Simulation summary

cubic In2O3, Ca atom occupying an In lattice site, charge +1, spin 1, on the In site with 6 O at a mean 2.18 Å, about Ci symmetry, nucleus: Ca with 6 O at 2.28 to 2.37 Å, part of the defect, 2.37 Å from the atom with the most spin by HSE06 hybrid DFT (remark: a lower, rearranged state exists; the isotropic part lacks core polarization) => isotropic ⁴³Ca hyperfine coupling a 2.31 MHz, axial ⁴³Ca hyperfine coupling b (A∥ = a + 2b) -0.20 MHz